* a-Al15.5Sn12.7Zn11.5O60.2: r2SCAN with HSE06's shift (remark: a learned potential made the glass) n(633 nm) 1.889
* a-SiN:H (74 at.% Si, 9 at.% N and 17 at.% H, ρ = 2.329 g/cm³): r2SCAN with HSE06's shift (remark: a learned potential made the glass; this method failed a lab check: refractive index) n(633 nm) 3.898
* amorphous In64Al36 oxide: r2SCAN with HSE06's shift (remark: a learned potential made the glass) n(633 nm) 1.956
* a-Zn20.3Ga13.2In10.6O55.9: r2SCAN with HSE06's shift (remark: a learned potential made the glass) n(633 nm) 2.037
* a-Zn29.3Ge10.9In3.5O56.3: r2SCAN with HSE06's shift (remark: a learned potential made the glass) n(633 nm) 1.926
* a-SiC0.816N0.224 (ρ = 2.800 g/cm³): r2SCAN with HSE06's shift (remark: a learned potential made the glass; this method failed a lab check: refractive index) n(633 nm) 2.623
* a-Zn33.3Hf6.2Sn4.9O55.6: r2SCAN with HSE06's shift (remark: a learned potential made the glass) n(633 nm) 2.054
* a-In20.4Ga13.3Mg5Zn2.9O58.4: r2SCAN with HSE06's shift (remark: a learned potential made the glass) n(633 nm) 2.024
* amorphous In63Al29Zn8 oxide: r2SCAN with HSE06's shift (remark: a learned potential made the glass) n(633 nm) 1.980
* a-SiC:H (31 at.% Si, 51 at.% C and 18 at.% H, ρ = 2.512 g/cm³): r2SCAN with HSE06's shift (remark: a learned potential made the glass; this method failed a lab check: refractive index) n(633 nm) 2.498
* a-SiNO (atomic ratio Si:N:O = 56:39:5, ρ = 2.488 g/cm³): r2SCAN with HSE06's shift (remark: a learned potential made the glass; this method failed a lab check: refractive index) n(633 nm) 2.699
* a-In37.6Si2O60.4: r2SCAN with HSE06's shift (remark: a learned potential made the glass) n(633 nm) 2.117
* a-In17.4Zn13Hf10.1O59.4: r2SCAN with HSE06's shift (remark: a learned potential made the glass) n(633 nm) 2.064
* amorphous Si50La31Mg19 oxide: r2SCAN with HSE06's shift (remark: a learned potential made the glass) n(633 nm) 1.738
* a-SiC0.328N0.311 (ρ = 2.745 g/cm³): r2SCAN with HSE06's shift (remark: a learned potential made the glass; this method failed a lab check: refractive index) n(633 nm) 3.146
* amorphous Sn65In29W6 oxide: r2SCAN with HSE06's shift (remark: a learned potential made the glass) n(633 nm) 2.095